Calculated properties

## Ta2Rh2Cu2Ni3Pt3 [R3m], 1 + 1 superlattice
r2SCAN results
theoretical energy band gap: 0.00 eV

## Ti2MoRu4Ag [#123]
BLYP results
remark: doubtful: it includes the strain energy of another functional's geometry
ΔEf: -0.18 eV atom⁻¹